First-principles data

crystal	space group	case	theory	result
K2Na2BaSb2	R-3m, No. 166	element: Ba	r2SCAN+rVV10	lowest phonon frequency among zone-center optical and cell-doubling modes (dispersion-corrected r2SCAN) 16 cm-1
NaAgO	I4/mmm	-	r2SCAN	CBM effective mass 0.61 m_0
Nb3Mo2	I4/mmm	-	r2SCAN	average volume per atom 16.9 Å^3/atom
PaAs2	P4/nmm	-	r2SCAN	ρ 9.65 g/cm^3; formation energy with respect to competing phases -143 meV/atom; cohesive energy 5.10 eV/atom; density of states at the Fermi level 0.61 per eV per atom